an α-In2Se3-type monolayer of Ga2SSe2 (S-Ga-Se-Ga-Se from the bottom) (the polar form is the one with its fourfold metal below, uniform polarization reversal at fixed lattice, starting with the fourfold metal below and sixfold above, s is the path length over all atoms) was studied in r2SCAN+rVV10 (remark: not checked against measurements), where its ΔE(s = 0.34 Å) equals 7.1 meV per 5-atom cell, its ΔE(s = 0.67 Å) equals 23.0 meV per 5-atom cell, its ΔE(s = 1 Å) equals 42.4 meV per 5-atom cell, its ΔE(s = 1.33 Å) equals 57.0 meV per 5-atom cell, its ΔE(s = 1.65 Å) equals 64.8 meV per 5-atom cell and its ΔE(s = 1.97 Å) equals 66.2 meV per 5-atom cell.